{"compound": "COS adsorbed at the fluorinated (0001) face of α-Al2O3, 15.3 bridging F per square nanometre", "system": "associative (non-dissociative) adsorption at 0.73 nm⁻²", "method": "r2SCAN+rVV10", "smallest interatomic distance between non-bonded adsorbate O and surface F atoms [angstrom]": 2.97, "largest Δd(C-O) on adsorption [angstrom]": 0.000, "largest Δd(S-C) on adsorption [angstrom]": 0.000}